{"formula": "hydroxylated hexagonal La2O3(0001), with 10.0 OH per nm²", "case": "reaction Ru(tmm)(CO)3 → RuC7H6O3* (in which the surface's O-H bond parts; Ru(tmm)(CO)3 = tricarbonyl(trimethylenemethane)ruthenium) at a full inhibitor layer of aniline (bound by aniline + OH* → C6H6N* + H2O; 3.3 per nm²), less one molecule per cell,, 1.20 nm² cell", "xc": "ωB97M-V//r²SCAN+rVV10", "remark": "not checked against measurements; other bonds change too; the slab has a lower form; the surface has many forms, and lower ones may exist", "reaction energy before product desorption, relative to the separated reactants [eV]": -0.59}
{"formula": "amorphous HfO₂ with 6.7×10¹⁴ OH/cm²", "case": "reaction O-H* + Hf(MeCp)2Me(OMe) → O-Hf(MeCp)2Me* + MeOH (Hf(MeCp)2Me(OMe) = methoxo(methyl)bis(methylcyclopentadienyl)hafnium) at a full inhibitor layer of ethanol (bound by EtOH + OH* → C2H5O* + H2O; 5.9 per nm²), less one molecule per cell,, lateral cell area 1.19 nm², under 10 Pa of gas", "xc": "transition-state theory on HSE06-D3(BJ)//r²SCAN+rVV10", "remark": "not checked against measurements; a spectator ligand has slipped on or left its metal; one patch of a glass that a learned potential made; with estimated vibrations", "log10 of the rate constant from the adsorbed state in s⁻¹ at 250 °C": -16.3}
{"formula": "Cu (111), bare", "case": "reaction Ru(chd)(CO)3 → Ru(CO)3* + chd* (Ru(chd)(CO)3 = tricarbonyl(1,3-cyclohexadiene)ruthenium) at a full inhibitor layer of acetylacetone (enol) (bound by Hacac → C5H7O2* + ½ H2; 2.7 per nm²), less one molecule per cell,, lateral cell area 1.48 nm², under 10 Pa of gas", "xc": "transition-state theory on optB88-vdW//r²SCAN+rVV10", "remark": "not checked against measurements; a by-product's leaving isn't counted; a higher saddle may lie on the way; the inhibitors move aside, over an unknown barrier; the product can fall back, so it assumes a further step that takes 1 s; with estimated vibrations", "log10 of the net rate per site in s⁻¹ at 150 °C, for this reaction in the absence of competing ones": -1.5, "log10 of the net rate per site in s⁻¹ at 250 °C, for this reaction in the absence of competing ones": -3.5, "log10 of the net rate per site in s⁻¹ at 350 °C, for this reaction in the absence of competing ones": -5.0}
{"formula": "clean TiN(100) surface", "case": "reaction MoO2Cl2 → MoO2Cl* + Cl* at a full inhibitor layer of hexafluoroacetylacetone (enol) (bound by Hhfac → C5HO2F6* + ½ H2; 2.8 per nm²), less one molecule per cell,, lateral cell area: 1.78 nm²", "xc": "r²SCAN+rVV10", "reacting Mo···Cl separation at the transition state [Å]": 2.92, "reacting Mo···Ti separation at the transition state [Å]": 2.66, "reacting Cl···Ti separation at the transition state [Å]": 2.56}
{"formula": "Mo (110), bare", "case": "reaction CoCp(CO)2 → C7H4CoO2* + H* (by C-H scission; CoCp(CO)2 = dicarbonyl(cyclopentadienyl)cobalt), lateral cell area: 1.12 nm²", "xc": "RPBE//r²SCAN+rVV10", "remark": "r2SCAN+rVV10 missed its lab check on barriers", "transition-state energy relative to the separated reactants [eV]": -1.25}
{"formula": "W (110), bare", "case": "reaction Si(OH)(OtBu)3 → Si(OH)(OtBu)2* + OtBu* (Si(OH)(OtBu)3 = tris(tert-butoxy)(hydroxy)silane) at a full inhibitor layer of (dimethylamino)trimethylsilane (bound by SiMe3(NMe2) → SiC5H14N* + ½ H2; 2.0 per nm²), lateral cell area: 1.48 nm²", "xc": "optB88-vdW//r²SCAN+rVV10", "remark": "not checked against measurements; from a constrained structure, not a true saddle; the inhibitors move aside, over an unknown barrier", "transition-state energy relative to the separated reactants [eV]": 6.05, "reaction barrier from the adsorbed state [eV]": 7.17, "inhibitor-induced shift in transition-state energy (inhibited minus uninhibited surface, each at its best site) [eV]": 7.60}
{"formula": "F-terminated amorphous Al₂O₃ (7.2 F nm⁻²)", "case": "reaction Hf(MeCp)2Me(OMe) → Hf(MeCp)2(OMe)* + Me* (Hf(MeCp)2Me(OMe) = methoxo(methyl)bis(methylcyclopentadienyl)hafnium), lateral cell area 2.22 nm², under 10 Pa of gas", "xc": "transition-state theory on HSE06-D3(BJ)//r²SCAN+rVV10", "remark": "r2SCAN+rVV10 missed its lab check on sticking probabilities; a lower path may exist; a structure isn't fully relaxed; one patch of a glass that a learned potential made; the slab has a lower form; with estimated vibrations", "log10 of the rate constant from the adsorbed state in s⁻¹ at 250 °C": -3.7}
{"formula": "β-Si3N4(0001) with 6.0 OH and 6.0 NH per nm², carrying the product of Ru(chd)(CO)3 → Ru(chd)(CO)2* + CO", "case": "reaction Ru(chd)(CO)2* + H2 → Ru(chd)(CO)(H2)* + CO, lateral cell area: 1.50 nm²", "xc": "HSE06-D3(BJ)//r²SCAN+rVV10", "remark": "not checked against measurements; the reference surface relaxed to a lower form; the slab has a lower form", "reaction barrier from the adsorbed state [eV]": 1.50, "transition-state energy relative to the separated reactants [eV]": 1.41, "largest step barrier relative to a minimum on the path [eV]": 1.75, "reaction energy before product desorption, relative to the separated reactants [eV]": 1.12, "energy of the separated products relative to the separated reactants [eV]": 1.19, "desorption energy E_des of the gas-phase product [eV]": 0.07}
{"formula": "wurtzite CoO(0001) with 5.7 bridging OH per nm² (a model of cobalt's native oxide), carrying the product of Ru(EtCp)2 → C14H17Ru* + H* (by C-H scission, and then H2O leaves to the gas, taking the surface's OH with it)", "case": "H2 adsorbed, lateral cell area: 1.40 nm²", "xc": "transition-state theory on optB88-vdW//r²SCAN+rVV10", "remark": "not checked against measurements; the precursor's own reaction is doubtful; this method nearly closes the oxide's gap", "k_B T² d ln k_des/dT for molecular desorption at 250 °C [eV]": 0.04, "base-10 logarithm of the rate constant for desorption of the intact molecule in s⁻¹ at 150 °C": 12.2, "base-10 logarithm of the rate constant for desorption of the intact molecule in s⁻¹ at 250 °C": 12.3, "base-10 logarithm of the rate constant for desorption of the intact molecule in s⁻¹ at 350 °C": 12.4, "base-10 logarithm of the rate constant for desorption of the intact molecule in s⁻¹ at 450 °C": 12.4}
{"formula": "Ru (0001), bare", "case": "reaction [C4H9S]* + Ru(acac)2(CO)2 → [C4H9S]Ru(acac)2(CO)* + CO (Ru(acac)2(CO)2 = bis(acetylacetonato)dicarbonylruthenium) at a full inhibitor layer of butanethiol (bound by BuSH → C4H9S* + ½ H2; 5.7 per nm²), lateral cell area: 1.57 nm²", "xc": "r²SCAN+rVV10", "remark": "not checked against measurements; from a constrained structure, not a true saddle", "transition-state energy relative to the separated reactants [eV]": 7.22, "reaction barrier from the adsorbed state [eV]": 7.84}
{"formula": "methyl-terminated amorphous SiO₂ with residual OH (2.8 Si-CH₃ and 1.4 OH per nm²), a model of SiOCH", "case": "tricarbonyl(trimethylenemethane)ruthenium adsorbed on a full inhibitor layer of (tert-butyl)(dimethylamino)dimethylsilane (bound by SiMe2(tBu)(NMe2) + H* → SiC6H15* + C2H7N; 0.7 per nm²), lateral cell area: 1.45 nm²", "xc": "transition-state theory on optB88-vdW//r²SCAN+rVV10", "remark": "not checked against measurements; one patch of a glass that a learned potential made; the slab may have a lower form; with estimated vibrations", "base-10 logarithm of the rate constant for desorption of the intact molecule in s⁻¹ at 150 °C": 9.7, "base-10 logarithm of the rate constant for desorption of the intact molecule in s⁻¹ at 250 °C": 11.2, "base-10 logarithm of the rate constant for desorption of the intact molecule in s⁻¹ at 350 °C": 12.2}
{"formula": "amorphous MoO₃ with an OH density of 4.1 nm⁻², as a model of native Mo oxide", "case": "HfCl4 adsorbed on a full inhibitor layer of pyridine (bound by pyridine → C5H4N* + H*; 2.0 per nm²), less one molecule per cell,, lateral cell area: 1.46 nm²", "xc": "transition-state theory on r²SCAN+rVV10", "remark": "not checked against measurements; a better pose may have been missed; one patch of a glass that a learned potential made; with estimated vibrations", "k_B T² d ln k_des/dT for molecular desorption at 250 °C [eV]": 1.77, "log10 of the frequency factor for molecular desorption in s⁻¹ at 250 °C": 18.3, "base-10 logarithm of the rate constant for desorption of the intact molecule in s⁻¹ at 150 °C": -2.9, "base-10 logarithm of the rate constant for desorption of the intact molecule in s⁻¹ at 250 °C": 1.2, "base-10 logarithm of the rate constant for desorption of the intact molecule in s⁻¹ at 350 °C": 3.9}
{"formula": "Si(110):H with one Si–H bond per top-layer atom", "case": "reaction Si-H* + Si3H8 → Si-SiH2(SiH3)* + SiH4, lateral cell area: 1.25 nm²", "xc": "ωB97M-V//r²SCAN+rVV10", "remark": "r2SCAN+rVV10 missed its lab check on barriers", "reaction barrier from the adsorbed state [eV]": 2.77, "transition-state energy relative to the separated reactants [eV]": 2.33}
{"formula": "amorphous Si₂N₂O functionalized with NH₂ at 1.7/nm², OH at 3.4/nm² and NH at 3.4/nm²", "case": "reaction O-H* + MoOCl4 → O-MoCl4(OH)*, lateral cell area 1.18 nm², under 10 Pa of gas", "xc": "transition-state theory on r²SCAN+rVV10", "remark": "this method missed its lab check on sticking probabilities; a lower path may exist; its edge-sharing tetrahedra may be unusually reactive; one patch of a glass that a learned potential made; the slab has a lower form; with estimated vibrations", "log10 of the prefactor of the reaction from the adsorbed state in s⁻¹ at 250 °C": 12.1, "log10 of the rate constant from the adsorbed state in s⁻¹ at 250 °C": 2.4}